DFT results

Compound  Symmetry  System  Functional  Result
monoclinic BeCuAgSiTe<sub>4</sub>  Pc, No. 7  H<sub>i</sub> defect  r2SCAN, against HSE06's band edges  defect's donor level, below the conduction-band bottom 1.14 eV; defect's deepest level, from the nearer band edge 0.51 eV; defect's acceptor level, above the valence-band top 0.51 eV; formation energy of interstitial H⁺ at the valence-band top 1.26 eV
orthorhombic ReRh intermetallic  Pmma, No. 51  -  r²SCAN  phonon-limited resistivity at 300 K 9.0 μΩ cm
monoclinic TaNi<sub>2</sub>Pd intermetallic  P2<sub>1</sub>/m, No. 11  -  r²SCAN  energy of formation -0.33 eV/atom
Na6Si2H5S4F  C2  -  HSE06  energy of formation -0.91 eV/atom